Computed values

Neutral lithium in an interstitial position in trigonal Se in P3_221 (pure-element reservoirs, 27-atom supercell) was studied in PBE+D3(BJ) (remark: doubtful), where its E_f equals -0.7 eV.